Compound & Method & Remark & 0 K thermochemical limit for the reaction [eV] \\
\hline
gas-phase dissociative electron attachment e⁻ + YCl2(NMe2) → YCl2 + NMe2⁻ & r2SCAN-D4//ωB97X-D3(BJ) & not checked against measurements & 3.21 \\